According to PBE, Mn3O4 (space group Fd-3m) (at 8 GPa) (remark: doubtful) has a density of states within about 0.4 eV of the Fermi level of 0.668 states/eV per atom and a spin polarisation near the Fermi level of 34.94 %.

At the PBEsol level, TaSi5Ge6 (space group P-4m2, tetragonal) shows a density of states within about 0.4 eV of the Fermi level of 0.324 states/eV per atom.

According to PBEsol, CuZnCr4O8 (space group I-4m2, tetragonal) (ε_biax = +2.4% in the (100) plane) has a density of states within about 0.4 eV of the Fermi level of 0.363 states/eV per atom, a spin polarisation near the Fermi level of -13.06 %, a largest spin moment on one atom of 2.218 μB and an energy relative to the unstrained cell of 9.331 meV/atom.

According to r2SCAN, spinel tricobalt tetrasulfide (ε_biax = +2.25% in the (001) plane) has a density of states within about 0.4 eV of the Fermi level of 0.640 states/eV per atom, an energy relative to the unstrained cell of 6.673 meV/atom and a mean in-plane stress, positive in tension of 3.210 GPa.

According to r2SCAN+rVV10, AlB5N3P3 (space group Amm2, orthorhombic) (P = 1.5 GPa) (remark: doubtful) has a density of states within about 0.4 eV of the Fermi level of 0.129 states/eV per atom.

At the SCAN level, FeCo2IrAl8 (space group P4/mmm, tetragonal) (P = 4 GPa) shows a density of states within about 0.4 eV of the Fermi level of 0.518 states/eV per atom.

At the LDA level, Li4Fe3CoS8 (space group R-3m, rhombohedral) shows a density of states within about 0.4 eV of the Fermi level of 0.594 states/eV per atom, a spin polarisation near the Fermi level of -69.26 % and a largest spin moment on one atom of 0.938 μB.

At the PBEsol level, Si8Ge7C (space group F-43m) (+2% biaxial strain in the (001) plane, other dimensions held) shows a density of states within about 0.4 eV of the Fermi level of 0.104 states/eV per atom and a mean in-plane stress, positive in tension of 3.675 GPa.

At the r2SCAN level, GeSi3C3Sn (space group P3m1, trigonal) (ε_biax = +2% in the (0001) plane) shows a density of states within about 0.4 eV of the Fermi level of 0.102 states/eV per atom.

According to optB88-vdW, La2IrIn8 (space group P4/mmm, tetragonal) ((001)-plane biaxial strain: +3.6%, cell clamped out of plane) has a density of states within about 0.4 eV of the Fermi level of 0.499 states/eV per atom, an energy relative to the unstrained cell of 27.91 meV/atom and a mean in-plane stress, positive in tension of 4.294 GPa.

At the PBE level, Ag2InGaTe4 (space group Ama2, orthorhombic) shows a density of states within about 0.4 eV of the Fermi level of 0.197 states/eV per atom.

At the PBE+D3(BJ) level, WMo3S4Te4 (space group Pm) (+1.5% biaxial strain in the (001) plane) shows a density of states within about 0.4 eV of the Fermi level of 0.360 states/eV per atom, an energy relative to the unstrained cell of 5.425 meV/atom and a mean in-plane stress, positive in tension of 2.810 GPa.